According to r2SCAN+rVV10 with HSE06 band edges, zirconium incorporated on the bismuth sublattice in α-bismuth selenide (chemical potentials referenced to the elemental phases) (remark: not checked against measurements) has a defect formation enthalpy with the Fermi energy at midgap of -3.20 eV and a stable charge state q at midgap EF of 1 e.
According to harmonic transition-state theory on RPBE//rev-vdW-DF2, the surface reaction SiCl4* → SiCl3* + Cl* on silicon-terminated tetragonal MoSi2(112) precovered with 2.4 (CH3)3CN/nm² (in-plane cell area 1.65 nm²) (remark: the barrier may be too high, as the path starts above the reactants' lowest state; the surface itself rearranges; the layer rearranges into a higher form than its reference, and a lower one may exist; the barrier may be too low, as DFT didn't follow the whole path; may be too fast, as any rise to the separated fragments isn't counted) has a log10 of the probability of reaction per impinging gas molecule at 300 °C, provided the layer does not block it of -21.8.
According to ωB97M-V/SMD//B3LYP-D4, the aqueous cleavage of the Si-O bond of Si(OSiH3)F2-OSiH3 (a cluster model of SiO2) by acid hydrolysis with H3O⁺ (2 further explicit waters, etchant at 1 mol/L, an alternative to the lowest path found, associative path) (remark: this method missed its lab check; probably too high, as the hydronium must stay beside the bond) has a maximum Gibbs energy rise from the reactants or any minimum to a later transition state at 25 °C of 84.1 kJ/mol.
According to r2SCAN-D4//ωB97X-D3(BJ), the vapor-phase conversion of WH2Cl4 and AlH3 into WH3Cl3 and AlH2Cl by exchange of ligands (remark: not checked against measurements) has a heat of reaction ΔH at 298 K of -113.0 kJ/mol.